DFT results

DD-PBE0 on HSE06 geometries run on MgO (Fm-3m), C on O's site, charge +3, spin 1/2, about Cs symmetry, nucleus: Mg with 6 O at 1.99 to 2.15 Å and 1 C at 2.40 Å, 2.4 Å from the atom with the most spin (remark: this charge is never the stable one) finished: magnesium-25 quadrupole coupling constant eQV_zz/h = 1.71 MHz, ∫(ρ↑ − ρ↓) dV over the atom's Voronoi cell = 0.002 electrons